{"formula": "Sc₂Ni₄AlSi₃", "sg": "P4̄m2", "case": "shear strain of +1.12% between the [110] and [001] directions", "xc": "r2SCAN", "mean distance to the nearest neighbour [Å]": 2.378, "shortest distance from Si to its first shell of neighbours [Å]": 2.199, "longest distance from Si to its first shell of neighbours [Å]": 2.332}
{"formula": "LiBa₂CuP₂", "sg": "P6̄m2", "xc": "HSE06", "computed band gap [eV]": 1.11}